First-principles data

Compound  Case  Method  Remark  log10 of the equilibrium fractional coverage by the intact molecule at 400 °C, ignoring reactions
amorphous SiO2 with 4.1 OH per nm²  MoF6 adsorbed on a full inhibitor layer of (dimethylamino)trimethylsilane (bound by SiMe3(NMe2) + H* → SiC3H9* + C2H7N; 2.8 per nm²), 1.45 nm² cell, gas at 10 Pa  transition-state theory on rev-vdW-DF2//r2SCAN+rVV10  not checked against measurements; one patch of a glass that a learned potential made; the slab has a lower form; with estimated vibrations  -10.3